Simulation summary

| formula | case | method | remark | result |
|---|---|---|---|---|
| C2/m β-Ga₂O₃ with 5.56% Cl-for-O substitution (3.2×10²¹ dopants per cm³) | periodic array of neutral dopants, site beside 3 Ga (1 of them tetrahedral), at the undoped r2SCAN lattice, no spin-orbit coupling | r²SCAN | the same calculation in HSE06 missed its lab check | calculated change in E_g with doping (host-like valence edge to host-like conduction edge) -0.024 eV |
| gas-phase reaction Al(OH) → Al + OH | - | ωB97M(2)//PBE0-D3(BJ) | not checked against measurements | ΔH_diss(298 K) of the bond 550.0 kJ/mol |
| the gas-phase dissociative electron attachment e⁻ + GaH2(NMe3) → GaH2⁻ + NMe3 | - | B2GP-PLYP-D3(BJ)//ωB97X-D3(BJ) | not checked against measurements | reaction threshold energy from thermochemistry at 0 K -0.09 eV |
| free pair of neutral aluminum and bismuth atoms | lowest electronic state found, spin-unrestricted | scalar-relativistic Hartree-Fock | unlike r2SCAN's | net number of unpaired electrons at 0.25 Å 0.00; net number of unpaired electrons at 0.3 Å 0.00; net number of unpaired electrons at 0.35 Å 0.00; net number of unpaired electrons at 0.6 Å 2; net number of unpaired electrons at 2 Å 2 |
| 4H-carborundum | Mn atom occupying a C lattice site, 4H, C(k) site, q = +2, 3 unpaired electrons, off-center Mn resembling an interstitial-vacancy pair, phonon-carrier scattering neglected, defect concentration 1×10²⁰ cm⁻³ | r2SCAN + T-matrix and Boltzmann transport | this method missed its lab check on dopants that give free carriers; the defect's scattering is probably a little low; leaves out scattering by the defect's spin or reorientation | avg. phonon-defect scattering rate (ΔIFC only, f = 2 THz) 0.52 ns⁻¹; avg. phonon-defect scattering rate (ΔIFC only, f = 3 THz) 3.9 ns⁻¹; avg. phonon-defect scattering rate (ΔIFC only, f = 4 THz) 28 ns⁻¹; avg. phonon-defect scattering rate (ΔIFC only, f = 6 THz) 110 ns⁻¹; avg. phonon-defect scattering rate (ΔIFC only, f = 8 THz) 180 ns⁻¹; avg. phonon-defect scattering rate (ΔIFC only, f = 12 THz) 160 ns⁻¹ |
| O vacancy near the interface of amorphous HfO₂ on monolayer WSe₂ | 2.0 Å into the amorphous HfO2 from interface 1, total charge 0, reaction: the O vacancy + H2 → 2 H on its cations | RPBE | one path at one site in one model; the H2 is bound to the site; not checked against measurements | energy change from the isolated neutral site and gaseous H₂ to the final state -1.20 eV |
| surface-bound CHC on the Si-terminated (112) plane of tetragonal-phase WSi₂ | 1.24 nm² cell | RPBE//rev-vdW-DF2 | not checked against measurements; the surface itself rearranges | mean reaction energy per adsorbate for forming the adlayer from CH₄(g) and H₂(g), at 11.3 nm⁻² 4.12 eV; mean reaction energy per adsorbate for forming the adlayer from CH₄(g) and H₂(g), at 12.9 nm⁻² 4.28 eV |
| layered hexagonal phase of Al₀.₆₇Sc₀.₃₃N with a lutetium cation fraction of 8.33%, constrained to stay flat | stress-free, one quasi-random Al28Sc16Lu4N48 cell | r²SCAN | not checked against measurements | cell parameter a 3.483 Å; lattice constant c 4.360 Å |